DFT results

PBE predicts that ScInN2 (space group Pmmn) has a ΔHf of -0.77 eV per atom.
PBE predicts that Pb₂Pt₃TeS (space group R3m, rhombohedral) has a ΔHf of -0.28 eV per atom.
MACE-MPA-0 (machine-learned potential) predicts that Sn₃Ge₃N₈ (space group R3̄m, rhombohedral) has a ΔHf of 0.13 eV per atom.
LDA predicts that MoHfCP (space group P3m1, trigonal) has a ΔHf of -0.56 eV per atom.
PET-OMat-S (machine-learned potential) predicts that AlGaN₂ (space group P3m1, trigonal) has a ΔHf of -0.99 eV per atom.
r²SCAN gives WZrYbO₆ (space group P4mm, tetragonal) a ΔHf of -3.04 eV per atom.
PBEsol predicts that YScInN3 (space group Imm2) has a ΔHf of -1.23 eV per atom.
r²SCAN predicts that Pt₃NaC (space group P6/mmm, hexagonal) has a ΔHf of -0.01 eV per atom.
PBE gives CuInO (space group Cmme, orthorhombic) a ΔHf of -0.47 eV per atom.
MACE-MPA-0 (machine-learned potential) gives TiHfSrSnO₆ (space group F4̄3m, cubic) a ΔHf of -2.94 eV per atom.
PET-OMat-S+D3(BJ) (machine-learned potential) gives Ca₂BaPAs (space group P4mm, tetragonal) a ΔHf of -1.00 eV per atom.
PET-MAD-S 1.6 (machine-learned potential) predicts that Hg₅Cd₂S₇ (space group R3m, rhombohedral) has a ΔHf of -0.40 eV per atom.
PET-MAD-S 1.6 (machine-learned potential) predicts that Al₄NbTa (space group P2, monoclinic) has a ΔHf of -0.16 eV per atom.
PBE+D3(BJ) gives Al₂Ga₂SbAs₃ (space group Cm, monoclinic) a ΔHf of -0.30 eV per atom.
LDA predicts that SnSi₃C₂Ge₂ (space group P3m1, trigonal) (remark: doubtful: it includes the strain energy of another functional's geometry) has a ΔHf of 0.20 eV per atom.
r²SCAN gives thorium dioxide (space group I4₁/amd, tetragonal) a ΔHf of -3.94 eV per atom. In the lab, ThO2 (face-centered cubic, Fm-3m) shows a formation enthalpy of -293.2 kcal/mol (298 K).